Calculated properties

When LiC2HO2 in P-1 (+1.5% uniaxial strain along [100]) is calculated with DFT (PBEsol), the static permittivity is 5. We ran SCAN+rVV10 on Hf2TiRu3Fe3Ge3 in Imm2 (remark: doubtful: it includes the strain energy of another functional's geometry) and found that its energy of formation is -0.6 eV/atom. We ran TPSS on the Ba-Y-Pd compound BaY3Pd in Pm-3m (remark: doubtful) and found that its density of states within about 0.2 eV of the Fermi level is 1.401 states/eV per atom. We ran r2SCAN meta-GGA on Ta2V2WCr in P4mm and found that its energy of formation is 0.0 eV/atom. When the Sc-Pt-Pd compound Sc2PtPd in Fm-3m is calculated with r2SCAN meta-GGA (remark: without LO-TO splitting), the top optical phonon is 250 cm-1. We ran DFT (PBEsol) on Ba2LaNbO6 (barium lanthanum niobium oxide) in I4/m (under uniaxial strain of +0.8% in the [100] direction) and found that its computed smallest direct gap is 3.253 eV. We ran MACE-MPA-0 (machine-learned potential) on LaY3Ni4 in Cm and found that its bulk modulus is 71 GPa. We ran MACE-MPA-0 (machine-learned potential) on Ti3RuCu4 in P4/mmm and found that its lowest optical phonon at the zone centre (negative if imaginary) is 86.31 cm⁻¹. When Ti2Mo3WC3 (titanium molybdenum tungsten carbide) in P3m1 is calculated with PET-OMAD-S (machine-learned potential), the volume is 12 Å³/atom. We ran DFT (PBEsol) on YPdP in P63/mmc (+3% biaxial strain in the (0001) plane) and found that its energy relative to the unstrained cell is 25.76 meV/atom and its mean in-plane stress, positive in tension is 7.361 GPa. When the Ba-Sr-Ag-Bi compound BaSrAgBi in F-43m is calculated with BLYP, the computed band gap is 0.3 eV. We ran DFT (PBEsol) on the Fe-Ni compound FeNi7 in Fm-3m (remark: without LO-TO splitting) and found that its top optical phonon is 312 cm-1. When Pb2Zn2BiSbF2 in P4mm is calculated with DFT (PBEsol), the volume is 22 Å³/atom. When K2ZrWO6 (potassium zirconium tungsten oxide) in Fm-3m is calculated with MS-B86bl (remark: doubtful), the mean electron mass is 0.48 m_e. When VTaCSe2 in P3m1 (-0.75% (11-20) biaxial strain) is calculated with vdW-DF-C09, the density of states within about 0.2 eV of the Fermi level is 0.220 states/eV per atom, the energy relative to the unstrained cell is 1.150 meV/atom and the mean in-plane stress, positive in tension is -1.560 GPa. When the Au-In-Ga compound AuInGa2 in P4/mmm is calculated with DFT (PBEsol) (remark: doubtful), the mean Fermi velocity is 9.445 10⁵ m/s. When LaNiSn2Ge (lanthanum nickel tin germanide) in I4mm is calculated with MACE-MPA-0 (machine-learned potential), the shear modulus (Hill average) is 25.06 GPa, the Young's modulus (Hill average) is 67.07 GPa, the elastic constant C11 is 112.0 GPa, the elastic constant C12 is 49.09 GPa, the elastic constant C13 is 48.69 GPa and the elastic constant C33 is 105.0 GPa. When BaAu2SiTe3Se in Cm is calculated with HSE06 hybrid DFT, the computed band gap is 0.9 eV. When Rb5CuSbAs in R3m is calculated with r2SCAN+D3(BJ)+SOC, the energy of formation is -0.4 eV/atom. We ran HSE06 hybrid DFT on Cu2AlSi (copper aluminum silicide) in Fm-3m (remark: doubtful) and found that its density of states within about 0.2 eV of the Fermi level is 0.424 states/eV per atom and its mean Fermi velocity is 9.968 10⁵ m/s. When Zn6SSe4Te in P3m1 is calculated with DFT (PBEsol), the energy of formation is -0.6 eV/atom. We ran HSEsol on Ba2LaTaO6 (barium lanthanum tantalum oxide) in R-3 (-1% (0001) biaxial strain) and found that its computed smallest direct gap is 5.172 eV. When Sr2RuRhFe2Si4 in C222 is calculated with DFT (PBEsol), the lowest optical phonon at the zone centre (negative if imaginary) is 121.5 cm⁻¹. We ran HSE06 hybrid DFT on LiTiRhGe (lithium titanium rhodium germanide) in F-43m (in the LiHfRhGe lattice) and found that its computed band gap is 1.7 eV.